Computed values

We ran DFT-PBEsol on Hf₀.₅Zr₀.₅O₂ in the orthorhombic Pbcn structure with 3.12% Gd and 3.12% Ta substitution on the cation sublattice (stress-free, Hf₁₅Zr₁₅GdTaO₆₄ SQS supercell, one configuration) (remark: not checked against measurements) and found that its total energy difference with respect to the polar Pca2_1 polymorph is 78.9 meV per formula unit.

We ran r²SCAN-D4/SMD//B3LYP-D4 on F⁻-induced W–O bond scission in the WO₃ model cluster WO₂(OH)-OWO₂OH in water (plus 3 explicit H2O, etchant conc. 1 M, route beginning with attachment of the incoming group to the metal) (remark: this method missed its lab check; the change with temperature is unreliable; the metal has fewer neighbors than in many solids, so may react far more easily than its film; the metal may hold too few waters; ωB97M-V's barriers on metals are below measured ones; forms with a further bridge, which can be much lower, were left out) and found that its decadic logarithm of the Eyring–Polanyi rate per bond in s⁻¹ at 80 °C with etchant at 1 mol dm⁻³ is 7.3.

We ran ωB97M-V//r²SCAN+rVV10 with a CCSD(T) cluster correction on the reaction SiH2* → Si* + H2(g) (elimination from an adsorbed fragment; the group's H leaves with one of its own H atoms) bridging neighbouring atoms of two dimers in one row (Si and Si) on otherwise H-covered Si(001) with a (2×1) reconstruction (lateral cell area of 2.36 nm²) (remark: not checked against measurements) and found that its activation energy barrier (E_a) is 2.13 eV and its reverse activation barrier measured from the adsorbed final state is 0.77 eV.

When a free-standing 0.42 nm thick (100) film of TiN (space group Fm-3m) (2 atomic layers) is calculated with RPBE on rescaled r²SCAN geometries (remark: this method missed its lab check on elements' work functions), the work function is 2.46 eV.

We ran transition-state theory on rev-vdW-DF2//r²SCAN+rVV10 on the reaction Mo(CO)6 → Mo(CO)6* (between the inhibitors) at a full inhibitor layer of C6H6 (bound by C6H6 → C6H5* + ½ H2; 2.6 per nm²) on bare (110) face of molybdenum (1.54 nm² slab cell, gas phase at 10 Pa) (remark: not checked against measurements; from a constrained structure, not a true saddle; the inhibitors move aside, over an unknown barrier; the top may be a constrained point on the way into the layer; with estimated vibrations) and found that its log₁₀ of the net reaction rate per surface site (s⁻¹) at 150 °C, side reactions ignored is -6.7, its log₁₀ of the net reaction rate per surface site (s⁻¹) at 250 °C, side reactions ignored is -5.8 and its log₁₀ of the net reaction rate per surface site (s⁻¹) at 350 °C, side reactions ignored is -5.1.

We ran ωB97M-V/C-PCM//B3LYP-D4 on bond-breaking attack by water, assisted by H2NCH2CH2NH2, on the Si–C bond of the low-k SiOCH model cluster SiF₃–CH₃ in the aqueous phase (with 3 extra explicit water molecules and 1 M etchant, via an associative route) (remark: this method missed its lab check; the change with temperature is unreliable) and found that its decadic logarithm of the Eyring–Polanyi rate per bond in s⁻¹ at 80 °C with etchant at 1 mol dm⁻³ is -8.2.

When the (0001) surface of β-Si₃N₄ bearing 6.0 NH₂ and 6.0 NH per nm², after 2.0 NH₂ per nm² were replaced by Cl (A = 1.50 nm² per surface cell) is calculated with r²SCAN+rVV10, the mean net atomic charge (Bader) before modification, surface Si that gains 1 added Cl neighbours is 3.22 e, the mean Bader charge of surface Si bonded to 1 added Cl, after modification is 3.17 e, the mean d(Si–N) of intact back bonds, pre-modification, surface Si receiving 1 added Cl is 1.724 Å and the d_bb(Si–N), mean over intact back bonds, after modification, surface Si bonded to 1 added Cl is 1.708 Å.

When an In atom (bonded to 5 O; 3.93 Å from the defect) at an O vacancy holding one H (charge -1; as H on metal; the missing O was bonded to 3 In and 1 Ga; nearest metals Ga at 1.3 Å, In at 1.7 Å, In at 2.6 Å, In at 2.6 Å and In at 3.7 Å) in amorphous ternary oxide containing indium and gallium in a mole ratio of 3 to 1 is calculated with DFT (r2SCAN) (remark: not checked against measurements; a learned potential made the glass; metals trap two of the electrons, and in HSE06 such forms are almost never as stable as charge +1; without the cell's charged background, about 0.2 eV higher per unit of positive charge; with the core hole its sign may differ), the initial-state In 1s binding energy relative to the average for indium in the defect-free film is 0.18 eV and the change in the atom's initial-state In 1s binding energy on introducing the defect is 0.01 eV.

We ran LAK on r²SCAN geometries on an O atom (bonded to 4 Zn; 2.63 Å from the defect) at interstitial H (charge -1; as H on metal; nearest metals Ga at 1.6 Å, Zn at 2.0 Å, Zn at 2.1 Å, Zn at 3.2 Å and Zn at 3.3 Å) in amorphous 1:3:6 indium-gallium-zinc oxide (remark: such values missed their lab check; a learned potential made the glass; usually not the lowest form at this charge) and found that its C_Q (e²qQ/h) of ¹⁷O is 1.17 MHz.

We ran r²SCAN+rVV10 on monoclinic (P21/c) ZrO2 with La on 6.25% of the cation sites and Nb on 6.25% of the cation sites (stress-free, one quasi-random Zr28La2Nb2O64 cell) (remark: not checked against measurements) and found that its total energy difference with respect to the polar Pca2_1 polymorph is -14.9 meV per formula unit.

We ran transition-state theory on RPBE with r²SCAN+rVV10's prefactor on a single Cu adatom at a B step (with a triangular microfacet), with Ag in every second site of its edge, of Cu(111) (remark: the same calculation in r2SCAN+rVV10 missed its lab check on barriers; the adatom is metastable, as it's lower once it enters or rearranges the surface; the added element's arrangement is assumed) and found that its jump rate per path parallel to the step at its foot, 25 °C is 36000 s⁻¹, its jump rate per path parallel to the step at its foot, 100 °C is 1.4e+06 s⁻¹, its jump rate per path parallel to the step at its foot, 250 °C is 8.5e+07 s⁻¹ and its jump rate per path parallel to the step at its foot, 400 °C is 8.4e+08 s⁻¹.

We ran hybrid DFT (HSE06) on the Al_Ga-Oᵢ associate in monoclinic Ga₂O₃ (charge +1, spin 1/2, on the Ga site with 6 O at a mean 2.00 Å, about C1 symmetry, nucleus: Ga with 4 O at 1.79 to 2.06 Å, 2.41 Å from the atom with the most spin) (remark: the isotropic part lacks core polarization) and found that its smallest-magnitude principal value of the ⁶⁹Ga hyperfine tensor is -4.82 MHz, its middle principal value of A(⁶⁹Ga) by magnitude is -7.81 MHz and its principal value of A(⁶⁹Ga) with the greatest magnitude is -8.58 MHz.